Calculated properties

Cr2AgSe4 (space group Fd-3m) by r2SCAN -> nearest-neighbour Cr–Se distance 2.53 Å, nearest-neighbour Ag–Se distance 2.56 Å
ZrBaF6 (space group Cmme) by r2SCAN -> nearest-neighbour Zr–F distance 2.04 Å, nearest-neighbour Ba–F distance 2.61 Å
Rb3NaMo2O8 (space group P-3m1) by r2SCAN -> nearest-neighbour Mo–O distance 1.75 Å, nearest-neighbour Na–O distance 2.43 Å, nearest-neighbour Rb–O distance 2.70 Å
Mn4Cu3SrO12 (space group Im-3) by r2SCAN+U -> nearest-neighbour Mn–O distance 1.92 Å, nearest-neighbour Cu–O distance 1.94 Å, nearest-neighbour Sr–O distance 2.58 Å
Ga2BaSiS6 (space group P1) by r2SCAN -> nearest-neighbour Si–S distance 2.12 Å, nearest-neighbour Ga–S distance 2.24 Å, nearest-neighbour Ba–S distance 3.42 Å
Cu3CaBa4O9 (space group Pm-3n) by r2SCAN -> nearest-neighbour Cu–O distance 1.78 Å, nearest-neighbour Ca–O distance 2.24 Å, nearest-neighbour Ba–O distance 2.85 Å
Ru2Ca2O7 (space group Ima2) by r2SCAN -> nearest-neighbour Ru–O distance 1.89 Å, nearest-neighbour Ca–O distance 2.22 Å
BaAg2SiSe3S (space group P1) by r2SCAN+rVV10 -> nearest-neighbour Si–S distance 2.13 Å, nearest-neighbour Si–Se distance 2.28 Å, nearest-neighbour Ag–S distance 2.51 Å, nearest-neighbour Ag–Se distance 2.58 Å, nearest-neighbour Ba–Se distance 3.32 Å
ZnCu2Sr2O2S2 (space group I4/mmm) by r2SCAN -> nearest-neighbour Zn–O distance 2.00 Å, nearest-neighbour Cu–S distance 2.41 Å, nearest-neighbour Sr–O distance 2.58 Å
α-V2Pb3O8 (space group C2) by r2SCAN -> nearest-neighbour V–O distance 1.70 Å, nearest-neighbour Pb–O distance 2.36 Å
KGe3TaO9 (space group P-6c2) by r2SCAN -> nearest-neighbour Ge–O distance 1.73 Å, nearest-neighbour Ta–O distance 1.97 Å, nearest-neighbour K–O distance 2.93 Å
rock salt LuS by r2SCAN -> nearest-neighbour Lu–S distance 2.68 Å